1. SmTaN2 [Pnma]: r²SCAN bulk modulus B 227 GPa